First-principles data

Formula; Symmetry; System; Theory; Remark; Result
Ge2 Pd1 Pt2 Si1 Ti3; No. 38; -; r²SCAN-L; -; calculated energy gap 0.0 eV
BaPtAl2; R3m; (11-20) surface, 6.5 Å film; r2SCAN; doubtful; D(E) averaged from about 0.2 eV below to about 0.2 eV above E_F 0.757 states/eV per atom